DFT results

At the PBEsol on HSE06 geometries level, interstitial H next to interstitial H in monoclinic ZrO2 (space group P21/c) (charge -1, spin 1/2, about C1 symmetry, nucleus: Zr with 7 O at 2.06 to 2.28 Å, 3.32 Å from the atom with the most spin) (remark: not checked against measurements; this charge is never the stable one) shows an e²qQ/h (⁹¹Zr) of -20.9 MHz. According to PBEsol on HSE06 geometries, interstitial H in HfZrO4 (space group Pc) (polar orthorhombic phase, Hf and Zr in alternate (001) planes, charge 0, spin 1/2, about C1 symmetry, nucleus: Zr with 7 O at 2.10 to 2.29 Å and 1 H at 2.56 Å, with the most spin) (remark: not checked against measurements; this charge is never the stable one) has an e²qQ/h (⁹¹Zr) of 24.9 MHz.